Computed values

HSE06 on r2SCAN geometries gives an In atom (bonded to 5 O at 2.07 to 2.24 Å) in amorphous InGaZnO4 (cooled at 3 K/ps) (defect-free, quenched sample 2) (remark: such values missed their lab check, which had only other elements; a learned potential made the glass) a nuclear quadrupole interaction constant C_Q(¹¹⁵In) of -213 MHz.